{"formula": "β-Ga2O3", "sg": "C2/m, no. 12", "case": "Mg_Ga–N_O pair, charge +3, spin 1/2, on the O site with 3 Ga at a mean 1.91 Å and the Ga site with 6 O at a mean 2.00 Å, about C1 symmetry, nucleus: Mg with 5 O at 1.93 to 2.17 Å, part of the defect, 2.62 Å from the atom with the most spin", "xc": "r2SCAN on HSE06 geometries", "N↑ − N↓ in the atom's Voronoi cell [electrons]": 0.006}
{"formula": "a-InGaZnO (In:Ga:Zn = 3:1:1)", "case": "O atom (neighbours Ga at 1.86 Å (which has 4 O), Zn at 2.06 Å (5 O), In at 2.34 Å (6 O), In at 2.48 Å (5 O)), defect-free quenched configuration #6, spectral broadening 1 eV, measured ZnO peak used as the energy calibration standard", "xc": "r2SCAN with a full core hole", "remark": "not checked against measurements; a learned potential made the glass", "O K-edge absorption cross section at the 1st of 3 peaks [Mb]": 1.29, "O K-edge XAS peak cross-section (peak 2 of 3) [Mb]": 0.79, "O K-edge XAS peak height (absolute cross section, 3rd of 3 peaks) [Mb]": 0.41}
{"formula": "reaction Rh(MeCp)(chd)(g) + 12 O2(g) → Rh(s) + 12 CO2(g) + 15/2 H2(g)", "case": "chd: 1,3-cyclohexadiene", "xc": "CCSD(T) with measured sublimation enthalpies", "reaction enthalpy at 298 K [eV]": -50.60}
{"formula": "GaN", "case": "Al_Ga–Ca_Ga pair, charge +1, spin 1, about C1 symmetry, nucleus: Ga with 4 N at 1.92 to 1.96 Å, 4.05 Å from the atom with the most spin", "xc": "DFT-HSE06", "CQ(⁶⁹Ga) [MHz]": 21.0, "asymmetry parameter η": 0.43, "N↑ − N↓ in the atom's Voronoi cell [electrons]": -0.008, "s contribution to the site's PAW-sphere spin magnetisation [electrons]": -0.006, "integrated p spin density inside the atomic PAW sphere [electrons]": -0.011, "d-orbital spin population in the atom's PAW sphere [electrons]": 0.008}